The (101) surface of BeCdSn2As4 [I-4] was studied in r2SCAN+rVV10 (remark: may be polar), where its surface energy equals 0.91 J/m2.
A (010)-oriented surface of Cu8As [Cmcm, orthorhombic] was studied in r²SCAN, where its surface energy equals 0.99 J/m2.
A (105)-oriented surface of Sc5Sb4Te [Immm, orthorhombic] was studied in r2SCAN+rVV10, where its surface energy equals 0.69 J/m2.
A (110)-oriented surface of Ni21Lu2B6 [Fm-3m, cubic] (non-spin-polarized) was studied in RPBE, where its surface energy equals 1.98 J/m2.
Within r²SCAN, a (103)-oriented surface of Co2ThGe2 [I4/mmm, tetragonal] is found to have a surface energy of 1.34 J/m2.
Within r2SCAN+U, a (100)-oriented surface of NaZnSO4F [C2/c, monoclinic] is found to have a surface energy of 0.27 J/m2.
Within r²SCAN, a (210)-oriented surface of AlIn3P4 [P-43m, cubic] is found to have a surface energy of 1.04 J/m2.
A (110)-oriented surface of GaScSr2O5 [Ima2, orthorhombic] was studied in r²SCAN, where its surface energy equals 1.40 J/m2.
The (11-2) surface of Mo2NiP [P21/m] (no spin) was studied in r²SCAN, where its surface energy equals 1.84 J/m2.
Within r²SCAN, a (101)-oriented surface of CoBa2Si2O7 [P-421m, tetragonal] is found to have a surface energy of 0.87 J/m2.
A (101)-oriented surface of Zn3Mg2SeS4 [I-4m2, tetragonal] was studied in r2SCAN+rVV10, where its surface energy equals 0.78 J/m2.
A (211)-oriented surface of InAg [Pnma, orthorhombic] was studied in r²SCAN (remark: perhaps lowered by a distortion), where its surface energy equals 0.57 J/m2.
Within r2SCAN+rVV10, a (010)-oriented surface of CdCa2As2 [Cmc21, orthorhombic] is found to have a surface energy of 0.96 J/m2.
Within r2SCAN+rVV10, the (113) surface of ScZn2Ge [P4/mmm] is found to have a surface energy of 1.32 J/m2.
A (001)-oriented surface of InNa3S3 [C2/c, monoclinic] was studied in r2SCAN+rVV10, where its surface energy equals 0.42 J/m2.
Within r²SCAN, a (001)-oriented surface of Ni2TbP2 [I4/mmm, tetragonal] (non-spin-polarized) is found to have a surface energy of 1.48 J/m2.